Computed values

We ran Stillinger-Weber (force field) on Zn2HgTe3 (I-4m2) and found that its lowest optical phonon at the zone centre (negative if imaginary) is 51.47 cm⁻¹.